Relaxed structures from a DFT study of a Ga vacancy near the interface of HfO2 on GaN(0001)

They can include metastable forms and reference structures, such as a clean host or a free molecule. Learned potentials proposed many of the starting structures, and made any amorphous part.

A periodic cell (Ga74H4Hf36N75O73, charge +2, net moment 1 μB), relaxed in r2SCAN:
262
Lattice="11.4785 0 0 -0.4415 11.47 0 0.3635 -0.1144 23.3649" pbc="T T T"
N 8.901 2.643 0.011
N 5.757 3.458 0.04
N 6.715 0.461 0.054
N 0.569 1.665 0.105
N 2.552 4.045 0.124
N 10.93 4.769 0.12
N 4.856 6.436 0.114
N 10.258 7.904 0.051
N 0.98 10.305 0.084
N 7.996 5.676 0.239
N 1.831 7.09 0.213
N 7.002 8.666 0.184
N 4.152 9.385 0.177
N 3.644 1.04 0.287
N 9.323 10.977 0.271
Ga 4.352 4.622 0.733
Ga 0.532 8.489 0.707
Ga 8.825 9.119 0.67
Ga 2.787 10.65 0.726
Ga 8.475 0.888 0.771
Ga 5.377 1.682 0.816
Ga 10.687 2.956 0.763
Ga 7.531 3.832 0.763
Ga 1.214 5.305 0.807
Ga 9.813 6.155 0.813
Ga 5.84 10.123 0.814
Ga 2.227 2.255 0.878
Ga 6.629 6.893 0.938
Ga 3.552 7.666 0.931
Ga -0.352 11.461 0.934
N 8.454 0.792 2.727
N 10.653 3.026 2.748
N 7.558 3.837 2.731
N 4.429 4.6 2.717
N 0.487 8.433 2.688
N 8.874 9.169 2.676
N 2.715 10.71 2.708
N 0.048 -0.011 2.831
N 5.362 1.571 2.75
N 2.25 2.284 2.804
N 1.328 5.338 2.753
N 9.758 6.131 2.762
N 6.653 6.879 2.836
N 3.566 7.654 2.837
N 5.818 10.008 2.757
Ga 6.695 0.306 3.402
Ga 3.598 1.015 3.384
Ga 0.483 1.779 3.443
Ga 8.886 2.558 3.4
Ga 5.784 3.35 3.38
Ga 2.673 4.08 3.384
Ga 11.056 4.818 3.397
Ga 8.009 5.602 3.413
Ga 4.88 6.354 3.42
Ga 1.758 7.13 3.366
Ga 10.199 7.926 3.362
Ga 7.127 8.7 3.374
Ga 4.048 9.472 3.366
Ga 0.962 10.184 3.383
Ga 9.298 10.94 3.381
N 6.686 0.252 5.346
N 3.592 1.014 5.335
N 5.793 3.305 5.34
N 2.687 4.063 5.341
N 1.764 7.113 5.318
N 10.185 7.895 5.329
N 7.123 8.661 5.331
N 4.034 9.447 5.303
N 0.93 10.18 5.33
N 9.309 10.936 5.339
N 0.482 1.772 5.387
N 8.879 2.532 5.367
N 11.074 4.816 5.362
N 8.004 5.582 5.367
N 4.898 6.356 5.373
Ga 6.694 6.882 5.946
Ga 3.532 7.674 5.866
Ga 11.515 -0.026 5.98
Ga 8.445 0.736 6.003
Ga 5.36 1.508 5.982
Ga 2.259 2.272 5.984
Ga 10.639 3.043 6.025
Ga 7.553 3.798 6.006
Ga 4.451 4.548 5.951
Ga 1.362 5.325 5.984
Ga 9.772 6.111 5.99
Ga 0.461 8.407 5.968
Ga 8.877 9.165 6.009
Ga 5.796 9.929 5.97
Ga 2.695 10.696 5.953
N 3.512 7.663 7.795
N 11.508 -0.028 7.939
N 5.375 1.476 7.937
N 2.268 2.259 7.942
N 4.467 4.561 7.926
N 6.678 6.851 7.938
N 0.453 8.395 7.922
N 5.797 9.879 7.909
N 2.676 10.677 7.878
N 8.447 0.696 7.961
N 10.644 3.031 8.003
N 7.549 3.771 7.979
N 1.385 5.299 7.962
N 9.768 6.09 7.956
N 8.876 9.146 7.975
Ga 4.85 6.411 8.214
Ga 3.599 0.956 8.534
Ga 1.796 7.127 8.47
Ga 4.003 9.404 8.549
Ga 0.927 10.181 8.542
Ga 6.686 0.16 8.597
Ga 0.506 1.73 8.581
Ga 8.873 2.463 8.586
Ga 5.761 3.262 8.582
Ga 2.729 4.023 8.587
Ga 11.089 4.83 8.616
Ga 8.006 5.565 8.568
Ga 10.187 7.872 8.621
Ga 7.111 8.638 8.611
Ga 9.335 10.916 8.652
N 4.37 6.535 10.221
O 1.546 7.048 10.335
N 3.985 9.371 10.404
N 3.619 0.919 10.46
N 5.754 3.18 10.539
N 8.058 5.498 10.528
N 0.922 10.168 10.491
N 6.723 0.051 10.564
N 0.513 1.707 10.567
N 8.876 2.406 10.57
N 2.749 3.949 10.566
N 11.127 4.805 10.629
N 10.184 7.852 10.589
N 7.132 8.584 10.572
N 9.368 10.907 10.642
Ga 7.533 3.705 11.01
Ga 5.397 1.321 11.109
Ga 2.309 2.126 11.104
Ga 10.652 2.993 11.059
Ga 1.485 5.303 11.074
N 5.042 6.055 11.06
Ga 0.479 8.419 11.058
Ga 2.736 10.568 11.076
Ga 5.637 9.708 11.185
Ga 8.414 0.601 11.259
Ga 9.793 6.077 11.289
Ga 6.963 6.854 11.274
Ga 8.895 9.135 11.339
Ga 11.136 11.402 11.287
Ga 4.395 4.134 11.536
O 2.177 5.719 12.707
O 5.462 1.079 12.922
O 10.577 2.837 12.941
O 7.477 3.591 12.86
O 0.762 8.53 12.932
H 8.868 9.172 12.887
O 2.623 10.794 12.917
O 2.492 1.967 12.994
O 5.28 9.218 12.951
O 9.446 6.275 13.099
O 6.762 6.677 13.076
O 0.397 0.047 13.18
O 8.335 0.63 13.279
O 4.744 3.936 13.329
Hf 8.843 2.5 13.938
Hf 0.7 2.015 14.001
Hf 1.265 6.853 13.959
Hf 3.964 0.832 14.053
Hf 6.519 4.915 14.114
Hf 5.639 7.955 14.319
Hf 1.215 10.101 14.281
O 4.773 6.113 14.505
O 11.33 5.773 14.739
O 1.608 3.646 14.784
O 7.15 9.162 14.912
O 8.494 4.23 15.024
Hf 9.352 6.113 15.038
Hf 3.718 4.439 15.138
Hf 7.191 11.245 15.096
O 2.87 10.732 15.344
O 10.347 1.996 15.369
O 1.532 8.276 15.437
O 2.388 5.99 15.452
O 5.637 0.41 15.572
O 1.346 1.009 15.606
O 3.911 2.3 15.629
O 7.309 6.469 15.646
O 7.819 1.784 15.753
O 5.777 4.068 15.829
O 11.324 10.062 15.782
O 4.381 8.495 16.018
O 8.785 10.797 16.147
Hf 0.74 4.746 16.307
O 9.707 7.79 16.321
Hf 11.106 0.267 16.723
O 10.078 4.921 16.813
Hf 7.904 8.761 16.758
Hf 4.245 10.453 16.811
Hf 5.878 2.183 16.857
Hf 3.015 7.275 16.901
Hf 9.253 2.98 17.017
O 6.386 10.244 17.046
O 2.629 4.163 17.058
O 4.525 5.791 17.122
Hf 2.437 2.048 17.2
Hf 0.03 8.567 17.217
O 0.276 3.105 17.318
Hf 6.585 5.514 17.473
O 0.636 6.445 17.465
O 7.411 3.509 17.633
O 3.626 0.452 17.833
O 2.035 8.9 17.862
O 6.758 7.572 17.993
O 1.06 0.887 18.139
O 9.899 1.398 18.093
O 10.711 10.196 18.186
O 4.367 2.758 18.264
O 6.181 0.883 18.393
O 8.408 5.944 18.617
Hf 10.36 5.761 18.724
O 8.258 9.501 18.688
Hf 3.679 4.72 18.814
O 4.521 9.769 18.764
O 3.043 6.706 18.932
O 10.63 7.738 19.096
O 5.717 4.928 19.246
Hf 6.453 10.526 19.157
Hf 11.541 2.288 19.264
O 1.985 3.283 19.357
O 10.118 3.822 19.38
Hf 4.371 1.02 19.738
Hf 2.917 8.909 19.699
Hf 7.895 7.584 19.822
Hf 9.73 10.475 19.926
O 8.401 0.143 20.388
O 2.548 10.719 20.447
O 11.328 0.627 20.487
O 6.5 8.944 20.5
O 5.567 2.451 20.749
O 5.8 -0.012 20.769
O 9.937 5.98 20.905
O 1.489 7.962 20.893
O 3.829 4.717 20.97
O 4.087 7.88 21.018
O 9.129 8.734 20.989
O 2.824 1.596 21.116
O 1.252 5.324 21.076
O 11.291 9.835 21.119
O 7.93 3.465 21.163
Hf 6.09 4.378 21.172
O 6.873 6.43 21.192
O 11.552 2.97 21.257
Hf 10.953 7.813 21.265
Hf 7.175 1.321 21.476
Hf 2.034 3.467 21.497
Hf 1.482 -0.062 21.587
Hf 9.923 4.033 21.585
Hf 2.706 6.494 21.589
Hf 5.767 8.052 22.106
H 3.978 1.037 22.639
H 8.22 5.807 22.618
H 9.76 10.919 22.623

A periodic cell (Ga74H4Hf36N75O73, charge +1, net moment 2 μB), relaxed in r2SCAN:
262
Lattice="11.4785 0 0 -0.4415 11.47 0 0.3635 -0.1144 23.3649" pbc="T T T"
N 6.711 0.459 0.044
N 8.909 2.647 0.017
N 5.753 3.456 0.038
N 10.256 7.9 0.04
N 0.574 1.669 0.13
N 2.561 4.044 0.137
N 10.934 4.765 0.144
N 4.845 6.436 0.12
N 0.98 10.298 0.074
N 7.995 5.672 0.236
N 1.83 7.092 0.23
N 6.996 8.662 0.175
N 4.146 9.382 0.171
N 3.645 1.037 0.283
N 9.325 10.976 0.259
Ga 4.359 4.622 0.74
Ga 0.525 8.484 0.707
Ga 8.822 9.116 0.656
Ga 2.787 10.648 0.726
Ga 8.475 0.887 0.759
Ga 5.379 1.682 0.816
Ga 10.698 2.955 0.782
Ga 7.525 3.831 0.763
Ga 1.216 5.301 0.82
Ga 9.812 6.152 0.812
Ga 5.841 10.117 0.809
Ga 2.233 2.252 0.887
Ga 6.627 6.892 0.929
Ga 3.553 7.667 0.943
Ga -0.348 11.463 0.927
N 8.462 0.792 2.716
N 5.374 1.57 2.749
N 7.567 3.836 2.728
N 4.443 4.599 2.72
N 0.497 8.431 2.688
N 8.88 9.169 2.666
N 2.728 10.707 2.707
N 0.058 -0.015 2.824
N 2.266 2.283 2.809
N 10.663 3.025 2.76
N 1.343 5.338 2.762
N 9.766 6.132 2.761
N 6.663 6.877 2.825
N 3.579 7.655 2.841
N 5.825 10.005 2.752
Ga 6.706 0.301 3.4
Ga 3.612 1.013 3.388
Ga 0.498 1.775 3.442
Ga 8.893 2.556 3.399
Ga 5.796 3.349 3.389
Ga 2.692 4.08 3.393
Ga 11.068 4.821 3.399
Ga 8.015 5.604 3.414
Ga 4.895 6.353 3.426
Ga 1.777 7.132 3.375
Ga 10.207 7.928 3.36
Ga 7.135 8.694 3.374
Ga 4.059 9.468 3.38
Ga 0.973 10.185 3.381
Ga 9.307 10.939 3.373
N 6.706 0.245 5.341
N 3.615 1.013 5.333
N 5.816 3.303 5.345
N 2.714 4.063 5.343
N 1.801 7.116 5.322
N 10.207 7.9 5.324
N 7.138 8.65 5.328
N 4.057 9.438 5.316
N 0.952 10.187 5.323
N 9.327 10.939 5.328
N 0.506 1.771 5.381
N 8.895 2.532 5.363
N 11.094 4.82 5.359
N 8.018 5.584 5.363
N 4.923 6.351 5.363
Ga 3.577 7.656 5.91
Ga 11.534 -0.024 5.976
Ga 8.462 0.736 6.002
Ga 5.383 1.504 5.985
Ga 2.283 2.274 5.987
Ga 10.66 3.04 6.013
Ga 7.576 3.804 6.013
Ga 4.48 4.559 5.973
Ga 1.39 5.328 5.978
Ga 9.786 6.113 5.982
Ga 6.7 6.873 5.978
Ga 0.494 8.41 5.954
Ga 8.887 9.168 5.999
Ga 5.821 9.922 5.983
Ga 2.721 10.696 5.956
N 3.574 7.643 7.832
N 11.531 -0.02 7.933
N 5.408 1.461 7.934
N 2.295 2.262 7.942
N 4.503 4.545 7.923
N 1.422 5.305 7.946
N 9.797 6.098 7.943
N 0.502 8.408 7.897
N 5.836 9.869 7.92
N 2.71 10.685 7.875
N 8.47 0.701 7.956
N 10.673 3.027 7.98
N 7.586 3.782 7.986
N 6.704 6.835 7.951
N 8.892 9.16 7.956
Ga 4.883 6.377 8.414
Ga 3.629 0.962 8.545
Ga 1.841 7.134 8.462
Ga 0.961 10.195 8.528
Ga 6.716 0.15 8.614
Ga 0.536 1.738 8.583
Ga 8.905 2.466 8.578
Ga 5.794 3.249 8.573
Ga 2.765 4.03 8.583
Ga 11.124 4.826 8.574
Ga 8.041 5.58 8.595
Ga 10.226 7.899 8.561
Ga 7.142 8.611 8.629
Ga 4.034 9.403 8.562
Ga 9.357 10.924 8.648
N 4.56 6.586 10.316
O 1.591 7.066 10.323
N 4.022 9.471 10.402
N 3.641 0.972 10.472
N 5.809 3.154 10.515
N 10.241 7.918 10.494
N 0.958 10.206 10.47
N 6.77 0.051 10.582
N 0.548 1.735 10.573
N 8.919 2.415 10.553
N 2.801 3.998 10.563
N 11.17 4.8 10.556
N 8.144 5.518 10.582
N 7.183 8.552 10.597
N 9.397 10.929 10.638
Ga 7.577 3.709 10.987
Ga 1.506 5.321 11.041
Ga 0.531 8.451 11.022
Ga 5.434 1.321 11.118
Ga 2.345 2.184 11.121
Ga 10.678 3.015 11.053
Ga 2.761 10.62 11.075
Ga 9.914 6.144 11.162
Ga 5.679 9.683 11.177
Ga 11.608 -0.049 11.274
Ga 8.452 0.627 11.273
N 5.186 6.062 11.295
Ga 8.939 9.144 11.304
Ga 6.99 6.832 11.385
Ga 4.494 4.217 11.46
O 7.407 3.485 12.829
O 1.848 5.658 12.776
O 5.452 1.013 12.93
O 10.562 2.864 12.946
O 0.769 8.565 12.886
O 5.374 9.05 12.905
H 8.941 9.16 12.861
O 2.605 10.802 12.919
O 2.451 1.963 13.012
O 10.139 6.598 12.976
O 0.38 0.035 13.181
O 8.38 0.691 13.304
O 4.648 3.853 13.3
O 7.25 6.602 13.284
Hf 0.804 6.788 13.9
Hf 3.937 0.83 14.047
Hf 0.662 1.998 14.006
Hf 8.84 2.572 13.987
Hf 6.402 4.801 14.037
Hf 1.18 10.066 14.257
O 4.783 6.086 14.355
Hf 5.666 7.904 14.369
Hf 9.122 6.365 14.721
O 1.541 3.615 14.819
O 8.421 4.473 14.855
O 7.152 9.216 14.895
O 11.012 5.689 14.983
Hf 3.605 4.45 15.1
Hf 7.211 11.274 15.096
O 2.838 10.701 15.329
O 10.313 2.071 15.427
O 2.219 5.966 15.36
O 1.312 8.187 15.404
O 5.62 0.412 15.581
O 1.312 1.002 15.626
O 3.869 2.319 15.621
O 7.779 1.866 15.74
O 5.759 4.071 15.79
O 7.209 6.707 15.791
O 11.29 10.075 15.775
O 4.329 8.456 15.949
O 9.625 7.815 16.215
O 8.773 10.896 16.168
Hf 0.615 4.685 16.353
Hf 11.12 0.252 16.767
Hf 2.906 7.24 16.793
Hf 7.781 8.686 16.776
Hf 4.216 10.434 16.783
Hf 5.805 2.183 16.857
O 2.582 4.172 17.048
O 10.013 4.696 17.008
O 4.457 5.78 17.015
O 6.349 10.211 17.043
Hf 9.179 2.875 17.149
Hf 2.387 2.053 17.186
Hf -0.064 8.518 17.174
O 0.349 2.984 17.369
Hf 6.537 5.527 17.469
O 0.535 6.383 17.511
O 7.331 3.507 17.654
O 3.639 0.449 17.79
O 1.974 8.865 17.792
O 6.651 7.575 18.11
O 1.102 0.831 18.216
O 9.909 1.325 18.192
O 10.692 10.163 18.185
O 4.322 2.757 18.259
O 6.181 0.882 18.389
O 8.336 5.929 18.636
O 8.227 9.476 18.681
O 4.486 9.751 18.738
Hf 3.617 4.731 18.791
Hf 10.284 5.689 18.763
O 3.006 6.711 18.848
O 10.51 7.7 19.086
O 5.649 4.951 19.223
Hf 6.42 10.506 19.153
Hf 11.568 2.247 19.323
O 1.984 3.325 19.392
O 10.086 3.734 19.467
Hf 2.882 8.85 19.628
Hf 4.335 0.999 19.713
Hf 7.876 7.58 19.837
Hf 9.703 10.461 19.918
O 8.362 0.126 20.384
O 2.53 10.675 20.401
O 11.29 0.604 20.546
O 6.491 8.963 20.533
O 5.522 2.445 20.737
O 5.757 -0.022 20.756
O 9.912 5.939 20.935
O 1.471 7.927 20.866
O 3.816 4.733 20.971
O 4.069 7.858 20.981
O 9.113 8.744 21.011
O 2.79 1.564 21.095
Hf 6.061 4.371 21.141
O 1.246 5.318 21.124
O 11.297 9.798 21.068
O 7.894 3.436 21.163
O 6.842 6.419 21.195
Hf 10.929 7.789 21.243
O 11.576 2.957 21.303
Hf 7.135 1.308 21.457
Hf 2.048 3.464 21.515
Hf 9.91 3.983 21.615
Hf 2.696 6.494 21.618
Hf 1.045 11.355 21.562
Hf 5.735 8.049 22.102
H 3.977 1.031 22.635
H 8.224 5.794 22.613
H 9.764 10.926 22.611

A periodic cell (Ga74H4Hf36N75O73, charge +1, net moment 2 μB), relaxed in r2SCAN:
262
Lattice="11.4785 0 0 -0.4415 11.47 0 0.3635 -0.1144 23.3649" pbc="T T T"
N 8.919 2.633 0.016
N 5.777 3.437 0.042
N 6.727 0.449 0.059
N 0.584 1.647 0.116
N 2.57 4.03 0.126
N 10.951 4.758 0.129
N 4.879 6.421 0.104
N 10.272 7.896 0.058
N 0.997 10.291 0.089
N 8.014 5.665 0.238
N 1.849 7.078 0.206
N 7.015 8.658 0.184
N 4.169 9.373 0.179
N 3.66 1.024 0.296
N 9.338 10.966 0.279
Ga 4.372 4.607 0.732
Ga 0.552 8.473 0.714
Ga 8.837 9.109 0.681
Ga 2.804 10.633 0.737
Ga 8.489 0.877 0.774
Ga 5.393 1.668 0.829
Ga 10.706 2.943 0.77
Ga 7.546 3.82 0.767
Ga 1.238 5.295 0.814
Ga 9.831 6.143 0.819
Ga 5.853 10.109 0.824
Ga 2.244 2.242 0.883
Ga 6.644 6.883 0.936
Ga 3.572 7.651 0.927
Ga -0.334 11.444 0.945
N 8.472 0.781 2.73
N 7.577 3.827 2.733
N 4.45 4.59 2.714
N 0.514 8.416 2.696
N 8.895 9.157 2.682
N 2.739 10.692 2.72
N 5.381 1.56 2.76
N 2.272 2.272 2.808
N 10.673 3.015 2.752
N 1.354 5.33 2.76
N 9.779 6.12 2.764
N 6.674 6.869 2.832
N 3.589 7.64 2.832
N 5.835 9.995 2.766
N -0.371 11.444 2.839
Ga 6.713 0.293 3.411
Ga 3.618 1 3.394
Ga 0.504 1.768 3.448
Ga 8.905 2.548 3.405
Ga 5.802 3.343 3.392
Ga 2.7 4.07 3.396
Ga 11.08 4.808 3.402
Ga 8.027 5.594 3.419
Ga 4.902 6.343 3.429
Ga 1.793 7.12 3.39
Ga 10.224 7.915 3.37
Ga 7.146 8.687 3.384
Ga 4.067 9.447 3.39
Ga 0.984 10.168 3.396
Ga 9.317 10.929 3.388
N 3.615 0.996 5.34
N 5.81 3.3 5.347
N 2.715 4.054 5.35
N 1.811 7.104 5.344
N 10.219 7.886 5.332
N 7.15 8.652 5.333
N 4.058 9.414 5.33
N 0.955 10.166 5.34
N 9.332 10.929 5.341
N 6.706 0.243 5.351
N 0.503 1.761 5.388
N 8.899 2.524 5.369
N 11.099 4.807 5.362
N 8.027 5.575 5.365
N 4.929 6.343 5.367
Ga 3.588 7.634 5.948
Ga 8.466 0.729 6.009
Ga 5.38 1.503 5.99
Ga 2.283 2.26 5.986
Ga 10.66 3.034 6.029
Ga 7.572 3.793 6.01
Ga 4.478 4.558 5.988
Ga 1.388 5.314 5.996
Ga 9.795 6.103 5.992
Ga 6.71 6.873 5.971
Ga 0.497 8.391 5.986
Ga 8.904 9.154 6.011
Ga 5.822 9.917 5.983
Ga 2.724 10.677 5.969
Ga 11.098 11.433 5.986
N 11.536 -0.038 7.941
N 5.393 1.471 7.94
N 2.284 2.238 7.935
N 4.484 4.555 7.941
N 6.727 6.86 7.923
N 3.585 7.607 7.889
N 0.496 8.379 7.94
N 5.825 9.878 7.915
N 2.707 10.658 7.89
N 8.47 0.693 7.964
N 10.663 3.024 8.003
N 7.566 3.769 7.977
N 1.402 5.289 7.967
N 9.801 6.086 7.951
N 8.92 9.146 7.97
Ga 3.619 0.944 8.544
Ga 4.935 6.37 8.456
Ga 1.84 7.107 8.501
Ga 6.702 0.161 8.604
Ga 0.524 1.722 8.584
Ga 8.886 2.465 8.587
Ga 5.772 3.261 8.589
Ga 2.743 4.004 8.582
Ga 11.107 4.825 8.622
Ga 8.034 5.571 8.561
Ga 10.218 7.864 8.629
Ga 7.152 8.646 8.611
Ga 4.039 9.386 8.587
Ga 0.957 10.171 8.55
Ga 9.361 10.914 8.654
N 5.162 6.507 10.376
O 1.589 7.026 10.37
N 4.019 9.419 10.43
N 3.627 0.936 10.47
N 5.749 3.207 10.542
N 2.702 3.908 10.538
N 8.078 5.521 10.517
N 0.944 10.165 10.499
N 6.734 0.09 10.564
N 0.509 1.699 10.57
N 8.875 2.426 10.569
N 11.119 4.807 10.627
N 10.217 7.852 10.597
N 7.208 8.664 10.572
N 9.391 10.922 10.639
Ga 7.528 3.74 10.998
Ga 5.406 1.356 11.115
Ga 2.303 2.119 11.107
Ga 10.654 2.998 11.053
Ga 1.482 5.274 11.08
Ga 6.901 6.894 11.143
Ga 0.515 8.41 11.059
Ga 2.761 10.584 11.081
Ga 8.429 0.615 11.237
Ga 5.673 9.737 11.188
N 4.354 6.111 11.269
Ga 9.781 6.084 11.291
Ga 8.934 9.149 11.348
Ga 11.15 11.397 11.285
Ga 4.361 4.197 11.486
O 2.017 5.548 12.795
O 5.463 1.077 12.928
O 10.572 2.832 12.94
O 7.474 3.592 12.852
O 0.785 8.519 12.937
H 8.958 9.193 12.899
O 2.609 10.794 12.925
O 2.474 1.966 13.005
O 6.649 6.644 12.96
O 5.339 9.303 12.982
O 9.416 6.265 13.113
O 0.39 0.036 13.187
O 8.332 0.622 13.267
O 4.714 3.908 13.305
Hf 8.829 2.497 13.918
Hf 3.954 0.823 14.043
Hf 0.682 1.999 14.001
Hf 1.238 6.838 13.97
Hf 6.473 4.917 14.074
Hf 5.644 7.943 14.275
Hf 1.205 10.094 14.29
O 4.726 6.112 14.506
O 1.582 3.618 14.826
O 11.308 5.786 14.786
O 7.153 9.141 14.915
O 8.493 4.201 15.032
Hf 3.664 4.411 15.046
Hf 9.323 6.092 15.041
Hf 7.155 11.239 15.05
O 10.332 1.984 15.368
O 2.851 10.727 15.35
O 2.371 5.986 15.463
O 1.506 8.267 15.463
O 5.617 0.405 15.558
O 1.326 0.994 15.61
O 3.886 2.29 15.62
O 7.267 6.426 15.571
O 7.794 1.769 15.729
O 5.724 4.073 15.81
O 11.3 10.049 15.784
O 4.374 8.502 15.996
O 8.762 10.808 16.124
Hf 0.735 4.752 16.334
O 9.689 7.776 16.324
Hf 11.101 0.267 16.723
Hf 7.94 8.828 16.75
Hf 5.855 2.191 16.832
O 10.06 4.894 16.837
Hf 4.236 10.453 16.806
Hf 3.032 7.28 16.893
Hf 9.224 2.964 16.988
O 6.37 10.256 17.042
O 2.648 4.184 17.059
Hf 2.424 2.063 17.195
O 4.559 5.858 17.175
Hf 0.02 8.555 17.219
O 0.298 3.098 17.328
Hf 6.582 5.525 17.448
O 0.6 6.439 17.505
O 7.388 3.504 17.602
O 3.619 0.459 17.831
O 6.82 7.584 17.948
O 2.026 8.892 17.866
O 1.055 0.881 18.139
O 9.894 1.403 18.089
O 10.7 10.189 18.187
O 4.366 2.763 18.259
O 6.171 0.894 18.385
O 8.385 5.907 18.647
Hf 10.337 5.747 18.741
O 8.25 9.544 18.697
Hf 3.698 4.735 18.807
O 4.515 9.765 18.758
O 3.026 6.709 18.947
O 10.547 7.737 19.102
O 5.734 4.92 19.241
Hf 6.442 10.545 19.153
Hf 11.547 2.286 19.268
O 1.997 3.266 19.358
O 10.132 3.816 19.418
Hf 4.372 1.04 19.727
Hf 2.912 8.909 19.698
Hf 7.913 7.602 19.795
Hf 9.725 10.487 19.936
O 8.397 0.16 20.398
O 2.539 10.716 20.445
O 11.333 0.627 20.491
O 6.496 8.942 20.481
O 5.572 2.465 20.744
O 5.794 0.001 20.766
O 9.951 5.974 20.928
O 1.47 7.956 20.883
O 3.839 4.727 20.965
O 4.084 7.892 21.028
O 9.118 8.752 21.004
O 2.837 1.589 21.129
O 1.256 5.309 21.076
O 11.287 9.84 21.129
O 7.941 3.468 21.172
Hf 6.108 4.392 21.162
O 6.89 6.443 21.176
O 11.576 2.956 21.272
Hf 10.938 7.82 21.273
Hf 7.17 1.332 21.487
Hf 2.054 3.464 21.493
Hf 1.488 -0.063 21.596
Hf 9.945 4.023 21.599
Hf 2.701 6.494 21.572
Hf 5.783 8.046 22.094
H 3.997 1.016 22.647
H 8.245 5.797 22.617
H 9.779 10.9 22.631
